DFT results

## orthorhombic IrPtCu$_{2}$Al$_{2}$ (space group Fmm2)
HSEsol+SOC results
DOS within ~0.2 eV of E$_{F}$: 0.375 states/eV per atom

## InGa2 (space group I4/mmm), +3% biaxial strain in the (001) plane
BEEF-vdW results
DOS within ~0.2 eV of E$_{F}$: 0.450 states/eV per atom
Fermi velocity averaged over the Fermi surface: 12.32 10⁵ m/s